DFT results

## strontium hafnium lead oxide (Sr<sub>2</sub>HfPbO<sub>6</sub>) in Fm-3m
r2SCAN+rVV10 results
Hill-averaged shear modulus G<sub>H</sub>: 82.88 GPa
aggregate Young's modulus Y (VRH): 211.5 GPa
elastic modulus C<sub>11</sub>: 303.5 GPa
elastic modulus C<sub>12</sub>: 84.43 GPa
elastic modulus C<sub>44</sub>: 68.70 GPa

## rhenium nickel germanide (ReNiGe) in F-43m
MACE-MPA-0 (machine-learned potential) results
Hill-averaged shear modulus G<sub>H</sub>: 26.03 GPa
aggregate Young's modulus Y (VRH): 74.75 GPa
elastic modulus C<sub>11</sub>: 214.2 GPa
elastic modulus C<sub>12</sub>: 185.7 GPa
elastic modulus C<sub>44</sub>: 38.97 GPa
ν<sub>H</sub>: 0.436

## TiSSe in P3m1, fixed HfSSe cell
optB88-vdW results
Hill-averaged shear modulus G<sub>H</sub>: 12.13 GPa
aggregate Young's modulus Y (VRH): 29.38 GPa
elastic modulus C<sub>11</sub>: 74.14 GPa
elastic modulus C<sub>12</sub>: 23.62 GPa
elastic modulus C<sub>13</sub>: 0.66 GPa

## magnesium silver phosphide (MgAgP) in P-62m
GGA-PBE results
Hill-averaged shear modulus G<sub>H</sub>: 22.15 GPa
aggregate Young's modulus Y (VRH): 60.77 GPa
elastic modulus C<sub>11</sub>: 128.6 GPa
elastic modulus C<sub>12</sub>: 71.56 GPa
elastic modulus C<sub>13</sub>: 46.33 GPa
elastic modulus C<sub>33</sub>: 128.8 GPa

## intermetallic Fe<sub>2</sub>Co<sub>3</sub>Ni<sub>3</sub> in P4mm
EAM (force field) results
Hill-averaged shear modulus G<sub>H</sub>: 60.31 GPa
aggregate Young's modulus Y (VRH): 160.7 GPa
elastic modulus C<sub>11</sub>: 193.3 GPa
elastic modulus C<sub>12</sub>: 143.4 GPa
elastic modulus C<sub>13</sub>: 143.0 GPa
elastic modulus C<sub>33</sub>: 192.6 GPa

## tungsten phosphide in I4<sub>1</sub>md
GGA-PBE results
remark: doubtful: differences from other cells or methods may come from unequal k-meshes, smearings or other settings
Hill-averaged shear modulus G<sub>H</sub>: 120.5 GPa
aggregate Young's modulus Y (VRH): 309.9 GPa
elastic modulus C<sub>11</sub>: 412.3 GPa
elastic modulus C<sub>12</sub>: 180.6 GPa
elastic modulus C<sub>13</sub>: 168.9 GPa
elastic modulus C<sub>33</sub>: 328.4 GPa

## CsCl-type ruthenium monosilicide, fixed RuAl cell
GGA-PBEsol results
Hill-averaged shear modulus G<sub>H</sub>: 83.05 GPa
aggregate Young's modulus Y (VRH): 218.8 GPa
elastic modulus C<sub>11</sub>: 418.6 GPa
elastic modulus C<sub>12</sub>: 89.97 GPa
elastic modulus C<sub>44</sub>: 50.62 GPa

## intermetallic CoCu<sub>3</sub> in Pmmm
PET-OMat-S (machine-learned potential) results
Hill-averaged shear modulus G<sub>H</sub>: 57.73 GPa
aggregate Young's modulus Y (VRH): 154.0 GPa
ν<sub>H</sub>: 0.334
longitudinal wave speed c<sub>L</sub> in a polycrystal: 5.083 km s⁻¹
isotropic aggregate V<sub>S</sub>: 2.540 km s⁻¹
θ<sub>D</sub> from elastic constants: 375.0 K